## Cd3ZnSSe3 in Pm, neutral Zn-on-Cd antisite (site 3 of 3), 32-atom cell, from the pure elements
DFT (PBEsol) results
defect formation enthalpy ΔH_f: -0.09 eV

## B₂LuO₆Sc in R-3, #148, neutral scandium vacancy, relative to the pure elements, supercell of 40 atoms
mBEEF results
remark: doubtful: it includes the strain energy of another functional's geometry
defect formation enthalpy ΔH_f: 14.98 eV

## ε-Ti2N in P42/mnm, neutral H interstitial, 24-atom cell, Ti-rich
r2SCAN meta-GGA results
defect formation enthalpy ΔH_f: -0.48 eV

## Ba₂Ir₃O₈ in C2/m, #12, neutral iridium self-interstitial, relative to the pure elements, supercell of 26 atoms
HSE06 hybrid DFT results
remark: doubtful: it includes the strain energy of another functional's geometry
defect formation enthalpy ΔH_f: 3.77 eV